tetragonal Pb2Hg2ZnSe5 in No. 119, keeping the Cd2Hg2ZnSe5 lattice
functional: r²SCAN
remark: doubtful
conduction-band effective mass: 0.42 m₀

tetragonal barium copper sulfide fluoride (BaCuSF) in No. 129
functional: GLLB-SC
conduction-band effective mass: 0.44 m₀